Computed values

Formula & Case & Method & Remark & Effective coordination number (ECoN) of V & Maximum V displacement from the ideal position [angstrom] & Average Li bond length [angstrom] & Minimum Li bond distance d$_{min}$ [angstrom] & Effective coordination number (ECoN) of Li & Maximum Li displacement from the ideal position [angstrom] \\
\hline
(V, Li) co-doped rutile TiO$_2$ with 3 V and 1 Li on Ti sites in 16 formula units & lowest arrangement found, stress-free, space group P1 & r2SCAN+rVV10 & not checked against measurements & 4.1 & 0.30 & 2.043 & 1.979 & 5.9 & 0.07 \\